* kesterite Ag2ZnSiS4: r2SCAN total magnetic moment per atom 0.00 μ_B/atom
* Pd2Sn2S15 (space group P1): r²SCAN+rVV10 total magnetic moment per atom 0.00 μ_B/atom
* Ti5Fe2GaC5 (space group #123): PBEsol total magnetic moment per atom 0.00 μ_B/atom
* Co3Ga (space group #225): r2SCAN total magnetic moment per atom 1.25 μ_B/atom
* Ca2Mn3O8 (space group C2/m): r²SCAN+U (remark: the magnetic order is undecided) total magnetic moment per atom 0.69 μ_B/atom
* CuCr4VS8 (space group #156): r2SCAN total magnetic moment per atom 0.00 μ_B/atom
* Ga3Te2 (space group #156): r²SCAN+rVV10 total magnetic moment per atom 0.00 μ_B/atom
* Lu2NiO5 (space group #2): r²SCAN+U total magnetic moment per atom 0.00 μ_B/atom
* ScRh3O6 (space group #7): r2SCAN total magnetic moment per atom 0.00 μ_B/atom
* Sr2MgO2(SO4) (space group #4): r2SCAN total magnetic moment per atom 0.00 μ_B/atom
* Sc2TiAl (space group #57): r2SCAN total magnetic moment per atom 0.00 μ_B/atom
* Cr3S4 (space group I41/amd): r²SCAN+U total magnetic moment per atom 1.43 μ_B/atom
* In2CrO3 (space group #14): r²SCAN+U total magnetic moment per atom 0.00 μ_B/atom
* Th2AsS (space group #166): r2SCAN total magnetic moment per atom 0.00 μ_B/atom
* ScCr2N2 (space group #166): r2SCAN total magnetic moment per atom 0.00 μ_B/atom
* Hf4PtSi5 (space group P4/m): r2SCAN total magnetic moment per atom 0.00 μ_B/atom